r2SCAN+U predicts that FrCr(SeO4)2 [R-3] has an avg. Bader charge (Fr) of 0.94 e, an avg. Bader charge (Cr) of 1.99 e, an avg. Bader charge (Se) of 3.00 e and an avg. Bader charge (O) of -1.11 e.
r2SCAN+rVV10 gives lanthanum gold antimonide (La3Au3Sb4) [I-43d] an avg. Bader charge (La) of 1.63 e, an avg. Bader charge (Au) of -1.00 e and an avg. Bader charge (Sb) of -0.47 e.
DFT-r2SCAN predicts that YPtAl3 [I4mm] has an avg. Bader charge (Y) of 1.70 e, an avg. Bader charge (Pt) of -3.76 e and an avg. Bader charge (Al) of 0.69 e.
DFT-r2SCAN gives the Er-Co-Ga compound ErCo3Ga2 [P6/mmm] an avg. Bader charge (Er) of 1.58 e, an avg. Bader charge (Co) of -0.44 e and an avg. Bader charge (Ga) of -0.14 e.
DFT-r2SCAN gives the Y-Ta-Ru compound YTa2Ru3 [P4/mmm] an avg. Bader charge (Y) of 1.50 e, an avg. Bader charge (Ta) of 1.31 e and an avg. Bader charge (Ru) of -1.37 e.
DFT-r2SCAN predicts that Na2NiH5 [P4/mmm] has an avg. Bader charge (Na) of 0.86 e, an avg. Bader charge (Ni) of 0.31 e and an avg. Bader charge (H) of -0.40 e.
DFT-r2SCAN predicts that Mo2S3 [P21/m] has an avg. Bader charge (Mo) of 1.22 e and an avg. Bader charge (S) of -0.81 e.
r2SCAN+U gives NiCo2O4 [P4122] an avg. Bader charge (Ni) of 1.42 e, an avg. Bader charge (Co) of 1.46 e and an avg. Bader charge (O) of -1.09 e.
DFT-r2SCAN gives Y6C2TeSe3 [C2/m] an avg. Bader charge (Y) of 1.77 e, an avg. Bader charge (C) of -2.39 e, an avg. Bader charge (Te) of -1.40 e and an avg. Bader charge (Se) of -1.48 e.
r2SCAN+rVV10 gives gold tin telluride (Au2SnTe3) [P-3m1] an avg. Bader charge (Au) of -0.36 e, an avg. Bader charge (Sn) of 0.68 e and an avg. Bader charge (Te) of 0.02 e.
r2SCAN+U gives RbTl2PuCl6 [P21/c] an avg. Bader charge (Rb) of 0.88 e, an avg. Bader charge (Tl) of 0.77 e, an avg. Bader charge (Pu) of 2.07 e and an avg. Bader charge (Cl) of -0.75 e.
r2SCAN+U predicts that LiGaVO4 [C2/m] has an avg. Bader charge (Li) of 0.91 e, an avg. Bader charge (Ga) of 1.99 e, an avg. Bader charge (V) of 2.22 e and an avg. Bader charge (O) of -1.28 e.
DFT-r2SCAN predicts that lanthanum nickel platinum carbide (La2NiPtC) [P4/mmm] has an avg. Bader charge (La) of 1.57 e, an avg. Bader charge (Ni) of -0.14 e, an avg. Bader charge (Pt) of -1.54 e and an avg. Bader charge (C) of -1.47 e.
DFT-r2SCAN predicts that the Zr-Pd-Pt compound Zr2Pd5Pt5 [C2/m] has an avg. Bader charge (Zr) of 1.91 e, an avg. Bader charge (Pd) of -0.17 e and an avg. Bader charge (Pt) of -0.59 e.
r2SCAN+rVV10 gives LuGeTe3 [P-31m] an avg. Bader charge (Lu) of 1.79 e, an avg. Bader charge (Ge) of 0.37 e and an avg. Bader charge (Te) of -0.72 e.
DFT-r2SCAN predicts that barium indium gallium germanide (Ba3InGaGe2) [Imm2] has an avg. Bader charge (Ba) of 1.19 e, an avg. Bader charge (In) of -0.39 e, an avg. Bader charge (Ga) of -0.48 e and an avg. Bader charge (Ge) of -1.34 e.